DFT results

r2SCAN+rVV10 run on monoclinic MoO2(HPO4)·H2O (space group P21/m) finished: hull distance = 0.0 meV/atom, cohesive energy = 4.84 eV per atom, density = 2.92 g/cm3